First-principles data

## TiPt4Te6Se4 [P3m1]
r2SCAN+rVV10 results
remark: doubtful: it includes the strain energy of another functional's geometry
ΔHf: -0.49 eV per atom

## Tl5Ga3 [C2/m]
rSCAN results
remark: doubtful: it includes the strain energy of another functional's geometry
ΔHf: 0.19 eV per atom

## PdPtSbBi [P3m1]
MACE-MPA-0 (machine-learned potential) results
ΔHf: -0.39 eV per atom

## LaPb2TaO6 [R3], R3 chemical order, 59% hetero-pairs
LAK results
remark: doubtful: it includes the strain energy of another functional's geometry
ΔHf: -2.64 eV per atom

## Sn3Si7 [R3m]
PBEsol results
ΔHf: 0.14 eV per atom

## MgCd2HgTe4 [Cm]
SevenNet-l3i5+D3(BJ) (machine-learned potential) results
ΔHf: -0.40 eV per atom

## Mg2Hg3SeTe4 [R3m]
PBE results
ΔHf: -0.46 eV per atom

## ZrSiCSn [P3m1]
LDA results
remark: doubtful: it includes the strain energy of another functional's geometry
ΔHf: 0.56 eV per atom

## Zn2Hg2S3Se [R3m]
MACE-MPA-0 (machine-learned potential) results
ΔHf: -0.44 eV per atom

## Ba2PbMoO6 [P4/mmm]
PBE results
ΔHf: -2.02 eV per atom

## InB3N4 [Imm2]
PET-OMAD-S (machine-learned potential) results
remark: doubtful: it includes the strain energy of another functional's geometry
ΔHf: -0.15 eV per atom

## Ni6BSi2 [P-62m]
RPBE results
remark: doubtful: it includes the strain energy of another functional's geometry
ΔHf: -0.42 eV per atom

## NiFe [R-3m]
optB88-vdW results
remark: doubtful: it includes the strain energy of another functional's geometry
ΔHf: 0.04 eV per atom

## PtNi3In4 [R3]
PW91 results
ΔHf: -0.07 eV per atom

## MoReS4 [P-6m2]
rev-vdW-DF2 results
ΔHf: -0.71 eV per atom

## Pt3Pd5Si8 [Cm]
PET-OMat-S (machine-learned potential) results
ΔHf: -0.59 eV per atom

## WAlB3 [Cm]
PBEsol results
ΔHf: -0.01 eV per atom

## VNiCd [Amm2]
PBE results
ΔHf: 0.31 eV per atom

## Cd4SSe3 [P3m1]
LDA results
remark: doubtful: it includes the strain energy of another functional's geometry
ΔHf: -0.54 eV per atom

## rutile titanium dioxide
PBE results
ΔHf: -3.04 eV per atom
lab value: formation enthalpy -944 kJ/mol (rutile, 298 K)

## InGaS2 [R3m]
PET-MAD-S 1.6+D3(BJ) (machine-learned potential) results
ΔHf: -0.77 eV per atom

## MnFePt3Ni3 [P-4m2]
WC results
remark: doubtful: it includes the strain energy of another functional's geometry
ΔHf: -0.17 eV per atom

## MoReS2Se2 [P-6m2]
optB88-vdW results
remark: doubtful: it includes the strain energy of another functional's geometry
ΔHf: -0.54 eV per atom

## IrPt2Te6 [C2/m]
r2SCAN results
remark: doubtful: it includes the strain energy of another functional's geometry
ΔHf: -0.43 eV per atom